Computed values

BiCuSe2 (Pnma) | an optimally tuned hybrid (PBE-based) | tuned SR EXX fraction: 24.1 % | Wannier function spread (tuning orbital): 3.57 Å²
CaO3Si-walstromite | G0W0 from r2SCAN | calculated G0W0+SOC direct band gap: 7.98 eV | calculated difference between the direct and fundamental band gaps (G0W0+SOC): 0.00 eV
IrSr3Zn3 (Cmcm) | r2SCAN+rVV10 | bulk modulus K: 46 GPa
NaSr7Cu8O16 (I4/mmm) | r2SCAN+U | maximum on-site magnetic moment: 0.49 μ_B | volume magnetization μ0M: 0.00 T | abs((N_↑ − N_↓)/(N_↑ + N_↓)) at EF: 0.00 % | energy by which FM order is favored over the best competing order: -86 meV per magnetic atom
Ir2O7Y2 (Fd-3m), neutral missing O atom (v_O), O-rich regime | PBEsol | formation energy E_f: 3.8 eV
KMgP (P4/nmm) | evGW0 from r2SCAN | lowest direct quasiparticle bandgap at the evGW₀ level: 3.19 eV
Bi8O28Si7V (P1) | r2SCAN | mean atomic volume: 14 A^3/atom
Ni6Sc12Te (Im-3) | r2SCAN+rVV10 | magnetic moment: 0.0 μ_B/atom
Ni3Rh3Ta2 (Pmmm) | r2SCAN | volumetric mass density: 13.22 g/cc | energy above the lowest-energy combination of other phases: 5 meV per atom | E_coh: 6.27 eV/atom | electronic DOS g(EF): 0.51 per eV per atom
ordered Hf0.5Ti0.5O2(111) surface (P21212) | r2SCAN+rVV10 | surface formation energy: 1.5 J m⁻²
Heusler MgPd2Sb | r2SCAN | magnetic moment: 0.0 μ_B/atom
Zr5N6 (C2/m), interstitial O | LDA | binding energy (BE) of one additional O atom: 1.03 eV | effective volume of one added oxygen atom: 11.2 Å3 | change in total magnetic moment of the cell on adding one O atom: 0.00 μ_B
Zr3NiB3 (Cmcm) | r2SCAN | formation enthalpy: -0.6 eV/atom
B2Nb3 (P4/mbm), O interstitial (O_i) | r2SCAN | binding energy (BE) of one additional O atom: 1.57 eV | effective volume of one added oxygen atom: 7.1 Å3 | change in total magnetic moment of the cell on adding one O atom: 0.00 μ_B
HoLiS2 (R-3m) | r2SCAN+rVV10 | mean atomic volume: 20 A^3/atom
Ag16Cd7AuSi8O32 (P1) | r2SCAN | volumetric mass density: 6.59 g/cc | energy above the lowest-energy combination of other phases: 67 meV per atom | E_coh: 4.33 eV/atom
Sc4BiS2 (P63/mmc) | r2SCAN+rVV10 | area-weighted mean surface energy from the Wulff construction: 1.10 J m⁻² | equilibrium crystal shape (ECS) flatness: 1 | elongation of the crystal's equilibrium form: 1.22 | sphericity of the Wulff shape: 0.94 | ΔEf (5 nm particle): -1.234 eV/atom
Ce2FeO5 (Pnma) | r2SCAN+U | magnetic moment: 0.0 μ_B/atom
BaSn2O5 (Cmce) | HSE06 with spin-orbit coupling where it matters, over all directions | electron effective mass m*: 0.31 mₑ
SrCaGe (Pnma) | r2SCAN | magnetic moment: 0.0 μ_B/atom
CoRu(111) surface (Pmma) | r2SCAN | workfunction: 4.9 eV
AgMgZr2 (P4mm) | r2SCAN | volumetric mass density: 6.15 g/cc | energy above the lowest-energy combination of other phases: 8 meV per atom | E_coh: 4.09 eV/atom | electronic DOS g(EF): 0.54 per eV per atom
GeRh3Sm2(10-14) surface (R-3m) | r2SCAN | surface formation energy: 1.5 J m⁻²
ordered Mg0.5Zn0.5O (Pna21), face: (1 2 0) | a search for surface states (r2SCAN) | calculated total extent of surface states into the band gap: 0.41 eV | calculated extent of occupied surface states into the band gap: 0.41 eV | calculated band gap narrowing due to unoccupied surface states: 0.00 eV